{"compound": "interstitial oxygen near the interface between amorphous HfO2 and the underlying amorphous InGaZnO4", "system": "3.9 Å from interface 1 in a-HfO2, coordinated by 3 Hf and 1 O in the +2 charge state and by 3 Hf in the -2 charge state", "method": "HSE", "remark": "one site in one model; a metastable level; includes a wider rearrangement of the stack; the defect moves or rebonds away from this site; not converged with the cell's size; this method missed its lab check", "ε(0/-2) − E_VBM, a-InGaZnO4 [eV]": 1.84}
{"compound": "missing O atom with S added, near the boundary of amorphous SiO2 on amorphous InGaZnO4", "system": "6.4 Å from interface 1 on the amorphous InGaZnO4 side", "method": "HISS", "remark": "one site in one model; a metastable level in HSE06; the glass itself may hold the carrier; includes a wider rearrangement of the stack; an unsure charge correction; the same calculation in HSE06 missed its lab check", "ε(+5/+4) − E_VBM, a-InGaZnO4 [eV]": 0.81}
{"compound": "Al replacing Ga, plus added F, near the interface of an amorphous Al2O3 layer on amorphous InGaZnO4", "system": "0.4 Å from interface 1 on the amorphous InGaZnO4 side", "method": "HSE", "remark": "one site in one model; a metastable level; the glass itself may hold the carrier; includes a wider rearrangement of the stack; involves a charge at which the stack's own anions bond to each other; this method missed its lab check", "ε(+2/+1) − E_VBM, a-InGaZnO4 [eV]": 2.23}